Computed values

Compound, Symmetry, Theory, Remark, Highest optical phonon frequency at Γ [1/cm]
Li3LaAs2, P-3m1, HSE06, without LO-TO splitting, 413
AuPt2Sn, P4/mmm, optB88-vdW, without LO-TO splitting, 155